Computed values

TaSSe, nanosheet, uniaxial ε = +3% along the shortest lattice translation by PBEsol → calculated band gap 0.00 eV
Cs2Ba2PAs in P4mm by r2SCAN → G_VRH 5.46 GPa, polycrystalline Young's modulus (Hill) 14.65 GPa, elastic stiffness constant C11 27.86 GPa, elastic stiffness constant C12 4.73 GPa, elastic stiffness constant C13 11.75 GPa
Pb3CdTe4 in R-3m by HLE17 → directionally averaged hole effective mass (harmonic mean) 0.291 m₀
SrCaSnPbTe4 in P2/m, +2% uniaxial strain along [010] by HSE06 → cell volume per atom 34.8 A^3/atom
AlFeLa2Se6 in Fm-3m by PET-OMat-S (machine-learned potential) → cell volume per atom 23.1 A^3/atom
NiSr2SeO6 in I4/m by r2SCAN (remark: not the ground state) → density 5.902 g/cc, mean distance to the closest neighbouring atom 1.993 Å, cell length a 5.423 Å, cell parameter along the c axis 7.825 Å, average Se-site bond length (6 nearest neighbors) 1.816 Å
W3TaS7Te in P3m1 by r2SCAN+D3(BJ) → cell length a 3.249 Å, cell parameter along the c axis 25.12 Å, density 7.843 g/cc, mean distance to the closest neighbouring atom 2.449 Å
Al2Zn2Ti2Hf in C2/m, ε_biax = +0.75% in the (001) plane by r2SCAN → cell length a 8.429 Å, b 5.882 Å, cell parameter along the c axis 9.515 Å, density 6.626 g/cc, mean distance to the closest neighbouring atom 2.660 Å, shortest Ti nearest-neighbour distance 2.807 Å
MgCd2Hg2Te5 in I-4m2, +2% uniaxial strain along [001] by HSE06 → cell volume per atom 35.2 A^3/atom
Ga7P4Sb3 in R3m by PET-OMat-S (machine-learned potential) → elastic stiffness constant C44 30.94 GPa, Poisson's ratio (Hill) 0.249, Vickers hardness predicted by an empirical model 5.162 GPa, isotropic aggregate VP 4.661 km s⁻¹, transverse acoustic velocity vT in polycrystalline form 2.695 km s⁻¹, elastic Debye temperature θD 306.1 K
CuK4RbAs2 in R-3m by LAK → calculated band gap 1.16 eV
CuP2CrSe6 in C2 by B3PW91 → calculated band gap 1.75 eV
Ga3Y2 in Cmcm by AM05 → average DOS within approximately ±0.2 eV of the Fermi level 0.614 states/eV per atom
Nb2SrBa3O9 in P-3m1, [0001], [11-20] shear strain component = +2.25% by PBEsol (remark: doubtful) → directionally averaged hole effective mass (harmonic mean) 1.859 m₀
Al3Ga5NSb7 in Pmm2 by r2SCAN → average DOS within approximately ±0.4 eV of the Fermi level 0.114 states/eV per atom
Hg2ZnSe2Te in I-4m2 by LDA → calculated band gap 0.00 eV